DFT results

Crystal  Space group  Case  Functional  Cubic force at classical thermal amplitudes (% of harmonic)  Percent of heat-carrying phonon scattering due to four-phonon processes  Percentage of lattice thermal conductivity from wave-like tunnelling
Gd6WO12  R-3  at 600 K  r²SCAN  21  14  28
Sr₂GaGeN  No. 11  T/K = 300  r²SCAN  19  7  3